At the AM05 level, Ba2Sr2ZnCd [Amm2] (remark: doubtful: it includes the strain energy of another functional's geometry) shows an energy of mixing from Ba4ZnCd and Sr4ZnCd in the Cmmm structure of 0.079 meV/atom.